At the r2SCAN meta-GGA level, TaNbCo4 (P63mc) (ferromagnetic order) shows a density of states N(E) averaged over approximately EF ± 0.4 eV of 1.179 states/eV per atom, a spin polarization P close to the Fermi level of -18.58 % and a maximum local spin moment of 1.703 μB. At the r2SCAN+D3(BJ) level, B5Al3PSb7 (Pmm2) shows a density of states N(E) averaged over approximately EF ± 0.4 eV of 0.059 states/eV per atom. At the r2SCAN+rVV10 level, V2W4C3N3 (P3m1) shows a density of states N(E) averaged over approximately EF ± 0.4 eV of 0.280 states/eV per atom. At the DFT-LDA level, HfCr2N (Cmmm) shows a density of states N(E) averaged over approximately EF ± 0.4 eV of 0.966 states/eV per atom. According to DFT (PBEsol), HfMn3Zn8 (P3m1) has a density of states N(E) averaged over approximately EF ± 0.4 eV of 0.629 states/eV per atom, a spin polarization P close to the Fermi level of -61.27 % and a maximum local spin moment of 3.592 μB. According to r2SCAN meta-GGA, Ba2CuNi3P8 (P-4m2) has a density of states N(E) averaged over approximately EF ± 0.4 eV of 0.310 states/eV per atom. At the HSE06 hybrid DFT level, SbMnSe5 (P21/m) shows a density of states N(E) averaged over approximately EF ± 0.4 eV of 0.299 states/eV per atom, a spin polarization P close to the Fermi level of 20.06 % and a maximum local spin moment of 3.922 μB. At the r2SCAN meta-GGA level, MnCr6Al6 (Immm) (lattice parameters set to MnCr6Ga6 values) shows a density of states N(E) averaged over approximately EF ± 0.4 eV of 0.638 states/eV per atom and a maximum local spin moment of 3.844 μB. According to DFT-LDA, AgTiSnS4 (Imma) (+1% uniaxial strain along [001]) has a density of states N(E) averaged over approximately EF ± 0.4 eV of 0.330 states/eV per atom. According to HSE12s, Fe7Ni5 (Pmm2) has a density of states N(E) averaged over approximately EF ± 0.4 eV of 0.267 states/eV per atom, a spin polarization P close to the Fermi level of -28.54 % and a maximum local spin moment of 3.381 μB. At the r2SCAN meta-GGA level, Ba5Ga5Sn (P-6m2) shows a density of states N(E) averaged over approximately EF ± 0.4 eV of 0.361 states/eV per atom. At the r2SCAN meta-GGA level, Ni10Au2In3Bi (Pmmm) shows a density of states N(E) averaged over approximately EF ± 0.4 eV of 0.784 states/eV per atom.